Calculated properties

Task: estimate the DFT (r2SCAN) result for TiSiC<sub>2</sub> [P3m1, No. 156] ((0001) in-plane biaxial strain of +1.5%).
Answer: hole effective mass (harmonic mean over directions) 0.660 m_0, energy relative to the unstrained structure 5.847 meV/atom and direction-averaged in-plane stress σ<sub>ip</sub> (positive for tension) 5.716 GPa